1. In$_2$ZrBr$_2$Cl$_4$ (C2/m, monoclinic): HSE06 calculated least direct gap 3.28 eV, calculated band gap with spin-orbit coupling 3.05 eV
2. ordered Ba$_3$Sb$_{0.5}$P$_{1.5}$ (P2$_1$/m, monoclinic): r2SCAN+rVV10 gap slope with pressure -71.3 meV/GPa, calculated gap slope with log volume 2.14 eV, calculated least direct gap slope with log volume 2.14 eV, hydrostatic bulk modulus 30.0 GPa
3. In2GaCrBr6 (R-3): r2SCAN+U+rVV10 calculated band gap 0.98 eV
4. LaY$_2$Rh$_9$ (R$\bar{3}$m, rhombohedral): r2SCAN colour CIELAB (L*) 85, colour CIELAB (a*) 1, colour CIELAB (b*) 5, colour CIELAB (C*) 5
5. SrNiSn2 (Cmcm): r2SCAN states at the Fermi level per eV per atom of its element (Sr 4d) 0.37, states at the Fermi level per eV per atom of its element (Ni 3d) 0.56, states at the Fermi level per eV per atom of its element (Sn 5s) 0.052, states at the Fermi level per eV per atom of its element (Sn 5p) 0.40
6. K2InAsCl6 (R3, rhombohedral): r2SCAN+rVV10 shifted to the HSE06 gap refractive index at 589 nm (across c) 2.64, refractive index at 589 nm (along c) 2.66
7. Tl$_2$BeBr$_4$ (P2$_1$/m, monoclinic): r2SCAN shifted to the HSE06 gap+SOC refractive index at long wavelengths 2.10, electronic permittivity 4.40, refractive index at 589 nm 2.18, birefringence at long wavelengths 0.046, birefringence at 589 nm 0.052, Abbe number 17
8. Ba$_3$Ta$_2$O$_8$ (R$\bar{3}$m, rhombohedral): r2SCAN bulk over shear modulus 2.70, longitudinal sound speed 4.12 km/s, transverse sound speed 2.05 km/s, mean sound speed 2.30 km/s, Debye temperature 264 K, minimum lattice thermal conductivity 0.68 W/(m K)
9. MgNbOsGa (F$\bar{4}$3m, cubic): r2SCAN shifted to the HSE06 gap refractive index at long wavelengths 4.79, electronic permittivity 23.0, refractive index at 589 nm 6.15, onset of direct absorption at 1 per μm 1.70 eV, calculated onset above band gap 0.77 eV, onset of direct absorption at 10 per μm 1.77 eV
10. AgAuTeSe$_3$ (P2$_1$/m, monoclinic): r2SCAN+rVV10 electrons per atom (filled shells, Ag 4d) 9.8, band centre from the Fermi level (filled shells, Ag 4d) -4.06 eV, electrons per atom (filled shells, Au 5d) 9.4, band centre from the Fermi level (filled shells, Au 5d) -5.10 eV, electrons per atom (filled shells, Te 5s) 1.9, band centre from the Fermi level (filled shells, Te 5s) -11.56 eV
11. Sc$_4$Rh$_3$Pt (R$\bar{3}$m, rhombohedral): r2SCAN mean interband ε2 from 800 to 2500 nm 24
12. CsO$_2$ (C2/m, monoclinic): r2SCAN site moments (O) 0.32 μB